First-principles data

Within r2SCAN with HSE06 band edges, the tantalum nitride/InAlAs₂(110) interface (remark: this method failed a lab check: a barrier's change between two contacts on one III–V crystal; this method failed a lab check: a barrier's change between two nitrides or other such compounds on Si or Ge) is found to have an E_c − E_F at the interface of 0.810 eV and an E_F − E_v at the interface of 0.550 eV.
a copper(001)/quartz-structured silica(0001) stack was studied in r2SCAN+rVV10 with HSE06 band edges, where its E_c − E_F at the interface equals 2.25 eV. Experimentally, Cu on SiO2 (amorphous) has a Schottky barrier for electrons of 3.8 eV (film, relative to Al barrier taken as 3.2 eV, MOS C-V flatband voltage).